We ran HSE06 on Pt5Os (Cmmm, No. 65) (remark: without LO-TO splitting) and found that its highest-frequency Γ mode without LO–TO splitting is 194 1/cm.